DFT results

r2SCAN shifted to the HSE06 gap run on Na4(AsO4)(OH) (Pnma) finished: refractive index along the a axis at 589 nm = 1.57, b-axis refractive index at 589 nm = 1.57, n_c(589 nm) = 1.58
HSE06 hybrid DFT run on PbZrO4 (I41md) finished: calculated minimum direct band gap = 2.28 eV, calculated E_g (with SOC) = 2.30 eV, calculated direct gap E_g,dir with spin-orbit coupling included = 2.30 eV
r2SCAN meta-GGA run on Y2Pt4Al3 (Cmce) finished: Y 4d projected DOS at the Fermi level (states/eV per Y atom) = 0.74, Pt 5d projected DOS at the Fermi level (states/eV per Pt atom) = 0.19, Al 3p projected DOS at the Fermi level (states/eV per Al atom) = 0.38
r2SCAN meta-GGA run on YScGaAl (F-43m) finished: nearest-neighbour bond length d(Sc–Ga) = 3.01 angstrom, nearest-neighbour bond length d(Y–Al) = 3.01 angstrom, nearest-neighbour bond length d(Y–Ga) = 3.01 angstrom
r2SCAN meta-GGA run on Fe5Pt (Cmmm) finished: ΔH_f = -0.2 eV per atom
r2SCAN+rVV10 run on C32H32CuN2O10 (P-1) finished: electron effective mass m_n* (density of states) = 2.7 m_e, effective conduction band density of states (300 K) = 1.1e+20 cm⁻³, energy offset of the next same-spin conduction band = 0.21 eV, E_CBM(opposite spin) − E_CBM = 0.03 eV, density of states effective mass of holes = 9.3 m_e, effective density of states at the valence band edge at 300 K = 7.1e+20 cm⁻³
r2SCAN+rVV10 run on Tl2Te3 (C2/c) finished: 11 component of the elastic stiffness tensor in Voigt notation = 39.1 GPa, 12 component of the elastic stiffness tensor in Voigt notation = 17.4 GPa, 13 component of the elastic stiffness tensor in Voigt notation = 20.0 GPa, 22 component of the elastic stiffness tensor in Voigt notation = 53.5 GPa, 23 component of the elastic stiffness tensor in Voigt notation = 16.9 GPa, 33 component of the elastic stiffness tensor in Voigt notation = 34.6 GPa
HSE06 hybrid DFT run on PbPdTeO6 (P-31c) finished: calculated band gap = 2.3 eV
r2SCAN+rVV10 run on YAlSe3 (Pm) finished: 11 component of the elastic stiffness tensor in Voigt notation = 46.8 GPa, 12 component of the elastic stiffness tensor in Voigt notation = 11.8 GPa, 13 component of the elastic stiffness tensor in Voigt notation = 19.5 GPa, 22 component of the elastic stiffness tensor in Voigt notation = 102 GPa, 23 component of the elastic stiffness tensor in Voigt notation = 13.6 GPa, 33 component of the elastic stiffness tensor in Voigt notation = 69.7 GPa
r2SCAN with spin–orbit coupling run on RbFe2S3 (Cmcm) finished: anisotropy constant K = 0.098 MJ/m³, MCA energy = 0.044 meV per magnetic atom
r2SCAN meta-GGA run on MnRh4CuIn2 (P4/mmm) finished: n(In 5s) per atom summed over filled states = 1.1, DOS-weighted average of E − E_F over occupied In 5s states = -6.32 eV, n(In 5p) per atom summed over filled states = 2.2, DOS-weighted average of E − E_F over occupied In 5p states = -3.48 eV
r2SCAN+rVV10 run on Ho6FeBi2 (P-62m) finished: L* value = 71, CIELAB red-green coordinate a* = 0.00, b* value = 0.00, metric chroma C*_ab = 0.00
r2SCAN meta-GGA run on ordered LaMg0.5Zn1.5Pt (Cm) finished: average net Bader charge per La atom = 1.42 e, average net Bader charge per Mg atom = 1.39 e, average net Bader charge per Pt atom = -1.82 e, average net Bader charge per Zn atom = -0.20 e
r2SCAN meta-GGA run on Ac3I2O10 (I4/mmm) finished: nearest-neighbour bond length d(I–O) = 1.87 angstrom, nearest-neighbour bond length d(Ac–O) = 2.67 angstrom
r2SCAN+U run on CrSO4·3H2O (Cc) finished: energy above the hull (EAH) = 62 meV atom⁻¹, mass per unit volume = 2.41 g cm⁻³
r2SCAN meta-GGA run on SrV2O6 (C2/m) finished: average electron effective mass = 12.00 m_e
r2SCAN meta-GGA run on CaNbF6 (P-1) finished: magnetization = 0.077 T
r2SCAN with spin–orbit coupling run on Ga2TeSeS (Cc) finished: VB spin splitting = 6 meV, valence-band linear Rashba/Dresselhaus spin-splitting coefficient = 0.24 eV Å, spin splitting Δ_CB = 10 meV, conduction-band spin-splitting coefficient α = 0.36 eV Å
r2SCAN+rVV10 run on KSr2SbCl8 (P2/m) finished: average net Bader charge per K atom = 0.86 e, average net Bader charge per Sr atom = 1.64 e, average net Bader charge per Sb atom = 1.74 e, average net Bader charge per Cl atom = -0.74 e
r2SCAN with spin–orbit coupling run on C14H34N12O12S4 (P-1) finished: electronic band gap at the r2SCAN+SOC level = 4.33 eV
r2SCAN meta-GGA run on KLi6TaO6 (R-3m) finished: average electron effective mass = 4.40 m_e
r2SCAN meta-GGA run on Cs2KNp3O12 (R-3m) finished: hole effective mass m_h* in the (001) plane = 4.5 m_e, effective mass of holes in the c direction = 12 m_e
r2SCAN meta-GGA run on PdTe2 (Pa-3) finished: 11 component of the elastic stiffness tensor in Voigt notation = 105 GPa, 12 component of the elastic stiffness tensor in Voigt notation = 61.2 GPa, 44 component of the elastic stiffness tensor in Voigt notation = 25.6 GPa
r2SCAN+rVV10 run on vacancy-ordered double perovskite K2TiCl6 finished: ΔH_f = -2.2 eV per atom [expt.: formation enthalpy -1747 kJ/mol]
r2SCAN+rVV10 run on CuSb2Xe2F16 (P21/c) finished: nearest-neighbour bond length d(Cu–F) = 1.87 angstrom, nearest-neighbour bond length d(Sb–F) = 1.88 angstrom, nearest-neighbour bond length d(Xe–F) = 1.94 angstrom
r2SCAN meta-GGA run on CaIr2Zn4 (I4/mmm) finished: distance between nearest zinc atoms = 2.47 angstrom, nearest-neighbour bond length d(Ir–Zn) = 2.67 angstrom, nearest-neighbour bond length d(Ca–Zn) = 2.73 angstrom
r2SCAN+U run on Lu2Mn2O7 (Fd-3m) finished: shear modulus μ = 126 GPa, tensile modulus = 317 GPa, ν = 0.26, mass per unit volume = 8.04 g cm⁻³, bulk modulus −V(∂P/∂V) = 216 GPa, universal anisotropy index A^U = 0.00
r2SCAN meta-GGA run on Mg2MnPd8 (C2/m) finished: nearest-neighbour bond length d(Mg–Pd) = 2.67 angstrom, nearest-neighbour bond length d(Mn–Pd) = 2.70 angstrom, distance between nearest palladium atoms = 2.74 angstrom
r2SCAN meta-GGA run on ScHfPd2 (P4/mmm) finished: magnitude of the Hf quadrupole coupling constant = 310 MHz, highest Hf NQR frequency = 66.5 MHz, electric field gradient (EFG) V_zz at palladium nuclei = 1.74 ×10²¹ V/m², (V_xx − V_yy)/V_zz at the Pd site = 0.90, magnitude of the Pd quadrupole coupling constant = 27.7 MHz, highest Pd NQR frequency = 7.46 MHz
r2SCAN meta-GGA run on Ba4MgIr3O12 (R-3m) finished: Ba 5d projected DOS at the Fermi level (states/eV per Ba atom) = 0.11, Ir 5d projected DOS at the Fermi level (states/eV per Ir atom) = 1.68, O 2p projected DOS at the Fermi level (states/eV per O atom) = 0.38
r2SCAN meta-GGA run on KYP2O7 (P21/c) finished: 44 component of the elastic stiffness tensor in Voigt notation = 13.5 GPa, 55 component of the elastic stiffness tensor in Voigt notation = 14.4 GPa, 66 component of the elastic stiffness tensor in Voigt notation = 51.6 GPa, 15 component of the elastic stiffness tensor in Voigt notation = 7.1 GPa, 25 component of the elastic stiffness tensor in Voigt notation = 4.4 GPa, 35 component of the elastic stiffness tensor in Voigt notation = -11.0 GPa
r2SCAN meta-GGA run on MgNbRu2 (P4/mmm) finished: optical reflectivity R at 450 nm = 56 %, optical reflectivity R at 550 nm = 55 %, optical reflectivity R at 633 nm = 53 %, optical reflectivity R at 650 nm = 53 %